Computed values

According to SCAN, Mg4ZnSe5 (#160) has a calculated lowest direct band-gap energy E_dir of 2.454 eV.
According to r2SCAN, a neutral In-site vacancy (next to 6 In) in CaPdIn4 (#11) (24-atom supercell) has a mean outward NN displacement Δr around the defect of -0.143 angstrom and a largest displacement magnitude among host-lattice atoms of 0.202 angstrom.
At the HSE06 level, Mg2ZnO3(001) (#129) (12.7-Å-thick slab) shows a calculated VBM–CBM gap of 3.14 eV.
According to LDA, Nb3Rh2Cu2Al (Pmm2) has an average DOS within approximately ±0.4 eV of the Fermi level of 0.719 states/eV per atom.
According to r2SCAN+rVV10, a neutral Sb-site vacancy in Sc3Sb2S (#164) (24-atom supercell) has an average DOS within approximately ±0.4 eV of the Fermi level of 0.429 states/eV per atom.
According to r2SCAN, MgYPt2 (#225) has a heat of formation of -1.07 eV atom⁻¹.
According to HSE06, Zn4SiGe3O12 (#8) has a calculated VBM–CBM gap of 4.67 eV.
At the HSE06 level, BaYAgSe3(110) (#63) (12.1-Å-thick slab) shows an ionization potential (IP) of 5.22 eV.
At the HSE06 level, a neutral Ca self-interstitial in CaYPt4In2 (#187) (32-atom supercell) shows an average DOS within approximately ±0.4 eV of the Fermi level of 0.374 states/eV per atom.
According to LDA, Y3PtZn3Si2(10-10) (#189) (5.9-Å-thick slab) (remark: doubtful) has an average DOS within approximately ±0.2 eV of the Fermi level of 0.536 states/eV per atom.
According to r2SCAN+SOC, TiW5Al2 (#115) has an average DOS within approximately ±0.4 eV of the Fermi level of 0.479 states/eV per atom.
According to MS-PBEl, the (10-10) surface of Ta2PdAl3 (P63/mmc) (13.4 Å film) (remark: doubtful: it includes the strain energy of another functional's geometry) has a surface energy of 2.19 J/m^2.
At the r2SCAN level, Rb2TeCl2Br4 (#87) shows a cell length a of 7.624 angstrom, a lattice parameter c of 10.54 angstrom, a density of 3.736 g/cm3, a mean nearest-neighbor separation of 2.883 angstrom and a shortest interatomic contact of 2.549 angstrom.
At the HSE06 level, an atomically thin sheet of SnBiSbTe4 (#10) (2-layer stack) shows a calculated lowest direct band-gap energy E_dir of 0.824 eV.
According to r2SCAN+D4, Bi substituting for Zn (site 2 of 6) in CdZn6S7 (R3m) (1 in 18) has a substitutional energy of 3.32 eV.
At the WC level, YTiPd6 (#25) shows a calculated VBM–CBM gap of 0.00 eV.